Simulation summary

Pb5Sn2Se2Te5 in #160, at 1 GPa by r2SCAN meta-GGA => lattice constant a 4.485 Å, lattice parameter c 76.89 Å, crystal density 7.698 g/cm^3, average nearest-neighbour interatomic distance 3.139 Å, min. Sn–1NN distance 3.046 Å, first-shell Sn bond distance (max.) 3.169 Å
BaCaTi2O6 in #123 by r2SCAN meta-GGA => lattice constant a 5.564 Å, lattice parameter c 3.919 Å, crystal density 5.052 g/cm^3, average nearest-neighbour interatomic distance 2.123 Å
Pt3TeSe5 in #146 by r2SCAN+D3(BJ) => lattice constant a 6.560 Å, lattice parameter c 15.56 Å, crystal density 9.514 g/cm^3, average nearest-neighbour interatomic distance 2.534 Å
Ca2Ag2GaSn3 in Cm, at 0.5 GPa by r2SCAN meta-GGA => lattice constant a 11.37 Å, b lattice parameter 4.621 Å, lattice parameter c 7.191 Å, crystal density 6.354 g/cm^3, average nearest-neighbour interatomic distance 2.895 Å
Cd3HgTe4 in #38 by HSE06 hybrid DFT => lattice constant a 4.643 Å, b lattice parameter 9.278 Å, lattice parameter c 13.12 Å, crystal density 6.158 g/cm^3, average nearest-neighbour interatomic distance 2.841 Å
CsK2Au3C6 in #12 by HSE06 hybrid DFT => lattice constant a 12.10 Å, b lattice parameter 6.458 Å, lattice parameter c 8.280 Å, crystal density 4.534 g/cm^3, average nearest-neighbour interatomic distance 1.901 Å, ∠(a, c) of the conventional cell 98.20 degrees
Sn4Ge2Se3Te3 in #10, +0.5% biaxial strain in the (001) plane by r2SCAN meta-GGA => lattice constant a 7.422 Å, b lattice parameter 4.305 Å, lattice parameter c 10.51 Å, crystal density 6.133 g/cm^3, average nearest-neighbour interatomic distance 2.983 Å, min. Sn–1NN distance 2.998 Å
La2TaNbO8 in C2, -0.75% biaxial strain in the (100) plane by DFT (PBEsol) => lattice constant a 7.184 Å, b lattice parameter 11.29 Å, lattice parameter c 5.090 Å, crystal density 7.030 g/cm^3, average nearest-neighbour interatomic distance 1.976 Å, min. O–1NN distance 1.853 Å